First-principles data

Formula, Space group, System, Functional, Remark, Result, measured
PtK2I2Br2, Cmmm, -, DFT-PBEsol, doubtful, directionally averaged hole effective mass (harmonic mean) 1.683 m_e, -
ZrPt4S5Se5, Cm, "sheet, 2 layers", r2SCAN+D3(BJ), -, ⟨dNN⟩ 2.449 Å; thickness between the outermost atoms 8.807 Å; average layer spacing d_avg 5.622 Å, -
Ga2In4P5As, Cm, "neutral phosphorus vacancy defect (site 5 of 5), 36-atom cell", DFT-HSE06, -, theoretical widest band gap in the vicinity of the Fermi level 0.567 eV; theoretical HOMO-LUMO energy gap ΔEHL 0.000 eV, -
(101)-oriented rutile SnO2 surface, -, 10.7 Å film, HSEsol, -, conduction band minimum below the vacuum level 6.13 eV, SnO2 (P42/mnm): electron affinity 4.8 eV